{"formula": "InSc3SeTe5", "case": "nanosheet", "xc": "LDA", "remark": "doubtful", "workfunction [eV]": 5.05}
{"formula": "MoSe2", "case": "sheet, -1.5% biaxial strain in its plane", "xc": "r²SCAN", "workfunction [eV]": 5.25}